Task: estimate the r2SCAN result for an O atom (neighbours Zn at 1.93 Å (which has 4 O), Zn at 2.02 Å (4 O), Zn at 2.02 Å (4 O), Zn at 2.18 Å (5 O); 2.42 Å from the defect) with the most spin in its sphere at interstitial H (charge 0; as H on metal; nearest metals Zn at 1.7 Å, Zn at 1.7 Å, Zn at 2.6 Å, Zn at 2.7 Å and Zn at 3.0 Å) in a-InGaZnO4 model prepared by cooling at 270 K/ps (remark: a learned potential made the glass; this form is never the stable one in HSE06).
Answer: integrated s spin density within the atom's PAW sphere 0.008 electrons and p-electron spin moment of the atom within its PAW sphere 0.211 electrons

Task: estimate the r2SCAN result for a Zn atom (neighbours O at 1.96, 2.03 and 2.06 Å; nearest metal Zn at 2.55 Å; 4.14 Å from the defect) at an O vacancy holding one H (charge 0; as H on metal; the missing O was bonded to 1 Ga and 2 Zn; nearest metals Ga at 1.6 Å, Zn at 2.1 Å, Zn at 2.9 Å, Zn at 3.1 Å and Zn at 3.5 Å) in Ga-Zn-O in the amorphous phase (Ga:Zn at. ratio 1:5) (remark: a learned potential made the glass; this form is never the stable one in HSE06).
Answer: integrated s spin density within the atom's PAW sphere 0.056 electrons, p-electron spin moment of the atom within its PAW sphere 0.053 electrons and d-projected spin population within the atomic PAW sphere 0.013 electrons

Task: estimate the HSE06 on r²SCAN geometries result for a Zn atom (neighbours O at 1.88, 1.90 and 2.08 Å; H at 1.76 Å; nearest metal Zn at 2.69 Å; 1.76 Å from the defect) at an O vacancy holding two H (charge +1; as two H on metals; the missing O was bonded to 4 Zn; nearest metals Zn at 1.8 Å, Zn at 2.1 Å, Zn at 2.5 Å, Zn at 2.8 Å and Ga at 3.4 Å) in a-InGaZnO (In:Ga:Zn = 1:3:6) (remark: a learned potential made the glass; the structure isn't a minimum in HSE06; this form is never the stable one in HSE06).
Answer: integrated s spin density within the atom's PAW sphere -0.007 electrons, p-electron spin moment of the atom within its PAW sphere 0.007 electrons and d-projected spin population within the atomic PAW sphere 0.031 electrons

Task: estimate the HSE06 on r²SCAN geometries result for an In atom (neighbours O at 2.07, 2.11, 2.13, 2.16 and 2.39 Å; H at 2.43 Å; nearest metal Zn at 2.99 Å; 2.43 Å from the defect) at interstitial H (charge 0; as H on metal; nearest metals Zn at 1.7 Å, In at 2.1 Å, In at 2.4 Å, In at 3.0 Å and In at 3.3 Å) in amorphous In-Zn oxide (In:Zn = 1:1) (remark: a learned potential made the glass; the structure isn't a minimum in HSE06; this form is never the stable one in HSE06).
Answer: integrated s spin density within the atom's PAW sphere -0.003 electrons, p-electron spin moment of the atom within its PAW sphere -0.003 electrons and d-projected spin population within the atomic PAW sphere 0.002 electrons

Q: What does HSE06 on r²SCAN geometries give for an In atom (neighbours O at 2.14, 2.15, 2.17, 2.24 and 2.27 Å; nearest metal Zn at 3.13 Å; 4.27 Å from the defect) at interstitial H (charge 0; as H on metal; nearest metals Zn at 1.7 Å, Ga at 3.0 Å, Zn at 3.4 Å, In at 3.4 Å and In at 3.5 Å) in amorphous In-Ga-Zn oxide (In:Ga:Zn = 2:1:2) (remark: a learned potential made the glass; the structure isn't a minimum in HSE06; this form is never the stable one in HSE06)?
A: The integrated s spin density within the atom's PAW sphere is -0.001 electrons, the p-electron spin moment of the atom within its PAW sphere is 0.000 electrons and the d-projected spin population within the atomic PAW sphere is 0.001 electrons.

Q: What does LAK on r²SCAN geometries give for a Zn atom (neighbours O at 1.93, 1.97 and 2.03 Å; nearest metal Zn at 2.78 Å; 1.8 Å from the defect) at an O vacancy (charge +1; the missing O was bonded to 4 Zn; nearest metals Zn at 1.8 Å, Zn at 2.2 Å, Zn at 2.2 Å, Zn at 2.5 Å and Zn at 3.3 Å) in Ga-Zn-O in the amorphous phase (Ga:Zn at. ratio 1:2) (remark: a learned potential made the glass; it may ionize in a larger cell; this form is never the stable one in HSE06)?
A: The integrated s spin density within the atom's PAW sphere is 0.042 electrons, the p-electron spin moment of the atom within its PAW sphere is 0.024 electrons and the d-projected spin population within the atomic PAW sphere is 0.006 electrons.

Task: estimate the r2SCAN result for a Ga atom (neighbours O at 1.84, 1.84, 1.85 and 1.86 Å; nearest metal Ga at 3.09 Å; 4.5 Å from the defect) at an O vacancy holding one H (charge 0; as H on metal; the missing O was bonded to 3 Ga; nearest metals Ga at 1.8 Å, Ga at 2.0 Å, Ga at 2.2 Å, Ga at 3.2 Å and Ga at 3.3 Å) in non-crystalline Ga2O3 (remark: a learned potential made the glass; this form is never the stable one in HSE06).
Answer: integrated s spin density within the atom's PAW sphere 0.006 electrons, p-electron spin moment of the atom within its PAW sphere 0.004 electrons and d-projected spin population within the atomic PAW sphere 0.001 electrons

Task: estimate the LAK on r²SCAN geometries result for a Ga atom (neighbours O at 1.87, 1.88, 1.96 and 2.12 Å; nearest metal Ga at 2.86 Å; 1.92 Å from the defect) with the most spin in its sphere at an O vacancy (charge +1; the missing O was bonded to 1 In and 2 Ga; nearest metals Ga at 1.9 Å, In at 2.6 Å, Ga at 2.8 Å, In at 3.2 Å and Ga at 3.5 Å) in a-InGaZnO (In:Ga:Zn = 2:3:1) (remark: a learned potential made the glass; it may ionize in a larger cell; this form is never the stable one in HSE06).
Answer: integrated s spin density within the atom's PAW sphere 0.103 electrons, p-electron spin moment of the atom within its PAW sphere 0.072 electrons and d-projected spin population within the atomic PAW sphere 0.001 electrons

Task: estimate the LAK on r²SCAN geometries result for an In atom (neighbours O at 2.07, 2.07, 2.11, 2.16 and 2.23 Å; nearest metal In at 3.21 Å; 4.39 Å from the defect) at an O vacancy holding one H (charge 0; as H on metal; the missing O was bonded to 3 In and 1 Ga; nearest metals Ga at 1.6 Å, In at 2.3 Å, In at 2.5 Å, In at 3.6 Å and Ga at 3.8 Å) in amorphous In-Ga-Zn oxide (In:Ga:Zn = 3:1:1) (remark: a learned potential made the glass; it may ionize in a larger cell; this form is never the stable one in HSE06).
Answer: integrated s spin density within the atom's PAW sphere 0.004 electrons, p-electron spin moment of the atom within its PAW sphere 0.001 electrons and d-projected spin population within the atomic PAW sphere 0.001 electrons

Task: estimate the LAK on r²SCAN geometries result for an H atom (neighbours Zn at 1.64 Å (which has 3 O), Zn at 1.73 Å (3 O); nearest O at 2.76 and 2.88 Å) at an O vacancy holding one H (charge 0; as H on metal; the missing O was bonded to 1 In and 2 Zn; nearest metals Zn at 1.8 Å, Zn at 1.8 Å, In at 2.6 Å, Ga at 3.3 Å and Ga at 3.7 Å) in amorphous In-Ga-Zn oxide (In:Ga:Zn = 1:2:1) (remark: a learned potential made the glass; this form is never the stable one in HSE06).
Answer: integrated s spin density within the atom's PAW sphere 0.010 electrons

Task: estimate the HSE06 on r²SCAN geometries result for an In atom (neighbours O at 2.11, 2.13, 2.16, 2.23 and 2.26 Å; nearest metal In at 3.24 Å; 2.22 Å from the defect) with the most spin in its sphere at an O vacancy (charge +1; the missing O was bonded to 4 In; nearest metals In at 2.2 Å, In at 2.3 Å, In at 2.3 Å, In at 2.4 Å and In at 3.6 Å) in In-Ga-O in the amorphous phase (In:Ga at. ratio 3:1) (remark: a learned potential made the glass; it may ionize in a larger cell; this form is never the stable one in HSE06).
Answer: integrated s spin density within the atom's PAW sphere 0.036 electrons, p-electron spin moment of the atom within its PAW sphere 0.023 electrons and d-projected spin population within the atomic PAW sphere 0.006 electrons

Q: What does HSE06 on r²SCAN geometries give for a Ga atom (neighbours O at 1.83, 1.88 and 1.90 Å; H at 1.61 Å; nearest metal Zn at 2.86 Å; 1.61 Å from the defect) at an O vacancy holding one H (charge 0; as H on metal; the missing O was bonded to 2 Ga and 2 Zn; nearest metals Ga at 1.8 Å, Ga at 1.8 Å, Zn at 2.3 Å, Zn at 2.3 Å and Zn at 3.5 Å) in Ga-Zn-O in the amorphous phase (Ga:Zn at. ratio 1:1) (remark: a learned potential made the glass; this form is never the stable one in HSE06)?
A: The integrated s spin density within the atom's PAW sphere is -0.001 electrons, the p-electron spin moment of the atom within its PAW sphere is 0.008 electrons and the d-projected spin population within the atomic PAW sphere is 0.005 electrons.

Task: estimate the LAK on r²SCAN geometries result for an In atom (neighbours O at 2.07, 2.08, 2.14 and 2.15 Å; nearest metal In at 3.00 Å; 2.8 Å from the defect) at an O vacancy holding one H (charge 0; as H on metal; the missing O was bonded to 3 In and 1 Zn; nearest metals Zn at 1.9 Å, In at 2.2 Å, In at 2.8 Å, In at 3.4 Å and Zn at 3.8 Å) in a-InGaZnO (In:Ga:Zn = 1:1:2) (remark: a learned potential made the glass; this form is never the stable one in HSE06).
Answer: integrated s spin density within the atom's PAW sphere 0.006 electrons, p-electron spin moment of the atom within its PAW sphere 0.023 electrons and d-projected spin population within the atomic PAW sphere 0.009 electrons

Q: What does HSE06 on r²SCAN geometries give for an In atom (neighbours O at 2.04, 2.05 and 2.11 Å; nearest metal Ga at 3.02 Å; 1.97 Å from the defect) at an O vacancy holding one H (charge 0; as H on metal; the missing O was bonded to 3 Ga; nearest metals Ga at 1.8 Å, In at 2.0 Å, Ga at 2.7 Å, Ga at 3.3 Å and Ga at 3.4 Å) in In-Ga-O in the amorphous phase (In:Ga at. ratio 1:1) (remark: a learned potential made the glass; this form is never the stable one in HSE06)?
A: The integrated s spin density within the atom's PAW sphere is 0.032 electrons, the p-electron spin moment of the atom within its PAW sphere is 0.059 electrons and the d-projected spin population within the atomic PAW sphere is 0.017 electrons.

Task: estimate the HSE06 on r²SCAN geometries result for an In atom (neighbours O at 2.14, 2.15, 2.16, 2.18, 2.20 and 2.33 Å; nearest metal Zn at 3.13 Å; 5.2 Å from the defect) at an O vacancy (charge +1; the missing O was bonded to 2 In and 2 Zn; nearest metals In at 2.0 Å, Zn at 2.0 Å, In at 2.5 Å, Zn at 2.7 Å and Zn at 3.1 Å) in amorphous In-Ga-Zn oxide (In:Ga:Zn = 5:1:6) (remark: a learned potential made the glass; it may ionize in a larger cell; this form is never the stable one in HSE06).
Answer: integrated s spin density within the atom's PAW sphere 0.010 electrons, p-electron spin moment of the atom within its PAW sphere 0.006 electrons and d-projected spin population within the atomic PAW sphere 0.001 electrons

Q: What does HSE06 on r²SCAN geometries give for a Ga atom (neighbours O at 1.82, 1.84 and 1.86 Å; nearest metal Ga at 2.91 Å; 1.68 Å from the defect) with the most spin in its sphere at an O vacancy (charge +1; the missing O was bonded to 2 Ga and 1 Zn; nearest metals Ga at 1.7 Å, Ga at 1.8 Å, Zn at 2.2 Å, Zn at 3.0 Å and Ga at 3.0 Å) in amorphous Ga-Zn oxide (Ga:Zn = 2:1) (remark: a learned potential made the glass; this form is never the stable one in HSE06)?
A: The integrated s spin density within the atom's PAW sphere is 0.078 electrons, the p-electron spin moment of the atom within its PAW sphere is 0.100 electrons and the d-projected spin population within the atomic PAW sphere is 0.010 electrons.